Calculations on the band of the O-H stretch of weakly hydrogen-bonded OH bonded to Si (one mode per cell) at the reacting site before the step Ge-O-H* + Hf(NMe2)4 → Ge-O-Hf(NMe2)3* + HNMe2 (earlier: GeCl4 binds at O-H and loses Cl as HCl, then H2O replaces the grafted group's Cl with OH, releasing HCl (three times)) on α-cristobalite SiO2(101) with 4.9 single silanols per nm² (1.6 nm² cell) with PBEsol yield a d_avg of the bonds involved in the stretching mode of 0.977 Å.

With rev-vdW-DF2, we obtain for the band of the antisymmetric N-H stretch of NH2 bonded to Si (the higher in wavenumber of 2 such; one mode per cell) at the reacting site before the step N-H* + Hf(NMe2)4 → N-Hf(NMe2)3* + HNMe2 on a-Si3N4 with NH2 and NH surface densities of 4.3 and 4.3 nm⁻² (lateral cell size 1.2 nm²) (remark: one small patch, and a learned potential made the glass) a d_avg of the bonds involved in the stretching mode of 1.020 Å.

Calculations on the band of the symmetric C-H stretch of CH3 bonded to O (one mode per cell) at the reacting site after the step Si-H* + Hf(MeCp)2Me(OMe) → Si-Hf(MeCp)2(OMe)* + CH4 on Si(100)-(2×1)-H phase with all dimers doubly occupied as H–Si–Si–H (lateral cell size 1.2 nm²) with rev-vdW-DF2 (remark: the product may have lower forms) yield a d_avg of the bonds involved in the stretching mode of 1.108 Å.